Computed values

With DFT-r2SCAN, we obtain for Y2CdGe2 (yttrium cadmium germanide) (P4/mbm, #127) a B0 of 80 GPa. With DFT-r2SCAN, we obtain for Mg2AgAu (P4/mmm) a B0 of 80 GPa. Calculations on the Mg-Zr-Ti compound Mg2Zr2Ti (I4/mmm, #139) with DFT-r2SCAN yield a B0 of 67 GPa. With r²SCAN+U+rVV10, we obtain for C2H6FeO6 (P21/c, #14) a B0 of 28 GPa. Calculations on Nb4FeSi3 (niobium iron silicide) (I4/mcm, #140) with DFT-r2SCAN yield a B0 of 196 GPa. Calculations on the Nb-W compound NbW8 (I4/mmm, #139) with DFT-r2SCAN yield a B0 of 302 GPa. With DFT-r2SCAN, we obtain for the Ta-Cu-Sn compound TaCuSn2 (P4/nmm, #129) a B0 of 126 GPa. With r²SCAN+rVV10, we obtain for CH10AlFN2O6P2 (Cmcm, #63) a B0 of 38 GPa. Calculations on La2Pt3AlSi4 (lanthanum platinum aluminum silicide) (P-4m2, #115) with DFT-r2SCAN yield a B0 of 139 GPa. Calculations on MnGa2O4 (I-4) with r²SCAN+U yield a B0 of 94 GPa. Calculations on YIr2Ge2 (I4/mmm) with DFT-r2SCAN yield a B0 of 166 GPa. Calculations on Hf2Nb2Pd (I4/mmm) with DFT-r2SCAN yield a B0 of 155 GPa. With DFT-r2SCAN, we obtain for the Rh-Au-Sn compound RhAuSn4 (P4/mmm, #123) a B0 of 92 GPa. Calculations on La2Pt4ZnSi3 (lanthanum platinum zinc silicide) (P-4m2, #115) with DFT-r2SCAN yield a B0 of 147 GPa. With DFT-r2SCAN, we obtain for K2Si2O5 (Cc, #9) a B0 of 41 GPa. With DFT-r2SCAN, we obtain for the Zr-Sn compound Zr2Sn (Pnma, #62) a B0 of 111 GPa.